Simulation summary

1. MgSc5Ni3Au3 [Imm2]: HSE12s computed VBM–CBM gap 0.00 eV
2. CrTi5ZrN7 [R3m]: hybrid DFT (HSE06) computed VBM–CBM gap 0.00 eV
3. monoclinic Ta$_2$V$_2$CrRh [Cm, #8]: DFT (r2SCAN) computed VBM–CBM gap 0.00 eV
4. NpOSe [P4/nmm], +1.6% uniaxial strain along [100]: PBEsol+SOC (remark: doubtful) computed VBM–CBM gap 0.00 eV
5. orthorhombic Mg$_2$AgAuS$_4$ [Cmmm, #65]: DFT (r2SCAN) computed VBM–CBM gap 0.22 eV
6. LiScSn2O6 [R3]: hybrid DFT (HSE06) computed VBM–CBM gap 4.40 eV
7. hexagonal SrFe$_2$O$_6$ [P6$_3$/mcm, #193]: hybrid DFT (HSE06) (remark: not the ground state) computed VBM–CBM gap 2.29 eV
8. orthorhombic RuAgCo [Pmm2, #25], in the unit cell of RuIrCo: DFT-PBEsol computed VBM–CBM gap 0.00 eV
9. orthorhombic Ta$_3$W [Immm, #71]: WC computed VBM–CBM gap 0.00 eV
10. rhombohedral Mo$_3$W$_3$Si$_2$ [R32, #155], +2% isotropic strain within the (0001) plane: PBEsol+SOC computed VBM–CBM gap 0.00 eV
11. monoclinic CoRuAg$_{16}$ [C2/m, #12]: hybrid DFT (HSE06) computed VBM–CBM gap 0.00 eV
12. tetragonal Mg$_2$Ir$_4$InGe$_3$ [P$\bar{4}$m2, #115]: r²SCAN+SOC computed VBM–CBM gap 0.00 eV
13. alpha-SnSe [Pnma], +4.5% shear strain between [100] and [001]: r²SCAN+rVV10 computed VBM–CBM gap 0.83 eV [lab value: unstrained SnSe (Pnma): band gap = 0.9 eV (indirect)]
14. tetragonal HfCuGeSi [P4/nmm, #129]: DFT (LDA) computed VBM–CBM gap 0.00 eV
15. monoclinic Cu$_4$SiGeTe$_6$ [Cm, #8], -1.6% isotropic strain within the (100) plane: DFT (r2SCAN) computed VBM–CBM gap 0.00 eV
16. Bi6S2Se2Te5 [C2/m]: TM computed VBM–CBM gap 0.63 eV
17. monoclinic C$_2$H$_8$IN [C2/m, #12], P = 4.5 GPa: DD-r²SCANH computed VBM–CBM gap 7.04 eV
18. monoclinic Mn$_2$Ag$_2$AsS$_6$ [C2/m, #12], C2/m configuration, 67% heteroatomic pairs: DFT-PBEsol (remark: not the ground state) computed VBM–CBM gap 0.00 eV
19. monoclinic AgCuSnTe$_3$ [P2$_1$/m, #11], uniaxially strained by +0.8% along [100]: hybrid DFT (HSE06) computed VBM–CBM gap 0.00 eV
20. cubic Te [Pm$\bar{3}$m, #221], P = 3 GPa: hybrid DFT (HSE06) computed VBM–CBM gap 0.00 eV [lab value: Te (trigonal) at ambient pressure: band gap = 0.33 eV (300 K, direct)]
21. CrMn2I6 [C2/m], +1% biaxial strain in the (001) plane: BEEF-vdW computed VBM–CBM gap 0.30 eV
22. K3LuH2F4 [C2/m]: DFT (r2SCAN) computed VBM–CBM gap 4.83 eV
23. tetragonal Pb$_2$Pt$_2$SSe$_3$ [P4mm, #99]: DFT (LDA) computed VBM–CBM gap 0.00 eV
24. monoclinic C$_{22}$H$_{18}$N$_2$O$_2$S$_4$ [P2$_1$/c, #14]: DSH computed VBM–CBM gap 3.16 eV